Simulation summary

Formula & Symmetry & System & Functional & Cell volume per atom [Å^3/atom] \\
\hline
Y$_{4}$Zn$_{3}$In & R$\bar{3}$m, No. 166 & +2% biaxial strain parallel to (11$\bar{2}$0) & DFT (PBEsol) & 23.4 \\